YSc3Cu4 intermetallic in P4/mmm, substitutional Zr impurity at the Sc site (ZrSc) (site 3 of 3), site fraction 1/12 by PBEsol (remark: doubtful: the average over energy may be far from the value at the Fermi level itself, and can even change the other way) → density of states within about 0.4 eV of the Fermi energy 0.849 states/eV per atom
1T-niobium ditelluride, substitutional Bi impurity at the Nb site (BiNb), x_Bi = 11.1% by r2SCAN+D3(BJ) (remark: doubtful: the cells may differ in a second way, such as a distortion that only some of them made, so their differences needn't come from the stated change) → density of states within about 0.4 eV of the Fermi energy 0.490 states/eV per atom
ordered Hf3In0.5Al0.5 in P4/mmm by PBEsol → density of states within about 0.4 eV of the Fermi energy 0.796 states/eV per atom
V3Ru intermetallic in Cmcm, substitutional Ta impurity at the vanadium site (Ta(V)) (site 1 of 2), x_Ta = 4.17% by HSE06 → density of states within about 0.4 eV of the Fermi energy 0.475 states/eV per atom
Ca2IrPt3Si4 in C222, Ti substituting for Ca, 1 in 6 by PBEsol → density of states within about 0.4 eV of the Fermi energy 0.400 states/eV per atom
LaYNi4Ga2 in P-6m2, Cu substituting for Ni (next to 3 Ga, 1 La, 3 Ni and 3 Y), 1 in 16 by LDA → density of states within about 0.4 eV of the Fermi energy 0.656 states/eV per atom
La3Co2Sn7 intermetallic in P2/m, substitutional Pt impurity at the Co site (PtCo), site fraction 1/4 by optPBE-vdW → density of states within about 0.4 eV of the Fermi energy 0.642 states/eV per atom
ZrTa3Ga2 intermetallic in Fmm2 by v2-sregTM → density of states within about 0.4 eV of the Fermi energy 0.486 states/eV per atom
Y3WO7 in C2221, neutral Y-on-W antisite, 44-atom cell by WC → density of states within about 0.4 eV of the Fermi energy 0.180 states/eV per atom
Mg4Au3Bi intermetallic in R-3m, neutral interstitial C atom (C(i)), 32 atoms/cell by HSE06 → density of states within about 0.4 eV of the Fermi energy 0.223 states/eV per atom
FeB-type zirconium monogermanide, substitutional Hf impurity at the Zr site (HfZr), site fraction 1/16 by AM05 (remark: doubtful: the average over energy may be far from the value at the Fermi level itself, and can even change the other way) → density of states within about 0.4 eV of the Fermi energy 0.316 states/eV per atom
lanthanum scandium iron oxide LaScFe2O6 in R3, neutral Sc antisite on the Fe site (ScFe) (site 1 of 2), 40 atoms/cell by PBEsol → density of states within about 0.4 eV of the Fermi energy 0.448 states/eV per atom, electron spin polarization in an energy window around E_F -89.77 %, total spin magnetic moment of the cell 19 μ_B, largest single-site spin moment (m_max) 3.358 μ_B
molybdenum aluminum carbide Mo3Al2C in P4_132 by HISS → density of states within about 0.4 eV of the Fermi energy 0.447 states/eV per atom
Ti4Ir7Si6 in Im-3m by LDA → density of states within about 0.4 eV of the Fermi energy 0.709 states/eV per atom
Cr3Si-type NiV3 by PBEsol → density of states within about 0.4 eV of the Fermi energy 1.323 states/eV per atom
calcium tin antimonide CaSn2Sb in P4/mmm, neutral Sn monovacancy (VSn), 32 atoms/cell by r2SCAN+SOC → density of states within about 0.4 eV of the Fermi energy 0.467 states/eV per atom